Computed values

gaseous MnO(OH)⁺, quartet, cation of: hydroxooxomanganese by ωB97X-D3(BJ) => shortest Mn-O distance (center to ligand) 1.620 Å, longest Mn-O distance (center to ligand) 1.691 Å, O-Mn-O angle 119 degrees